Calculated properties

transition-state theory on optB88-vdW//r2SCAN+rVV10 (no better than guessing on published processes) gives the initial uptake of Hf(NO3)4 after the inhibitor (dimethylamino)trimethylsilane (100 Pa; a full layer wherever it stays) on bare W(110) vs. amorphous Si3N4 (4.3 nm⁻² NH2, 4.3 nm⁻² NH) (precursor gas at 10 Pa) (remark: r2SCAN+rVV10 missed its lab check on sticking probabilities; first steps on ideal surfaces, not a film's selectivity; one patch of a glass that a learned potential made; the slab has a lower form; this approach missed its lab check on selectivity; uptake on Si3N4 may be too high; uptake on W(110) may be too high) a log10 of the W(110)/Si3N4 uptake rate ratio at 150 °C of 0.0, a log10 of the W(110)/Si3N4 uptake rate ratio at 250 °C of 0.5 and a log10 of the W(110)/Si3N4 uptake rate ratio at 350 °C of 1.4.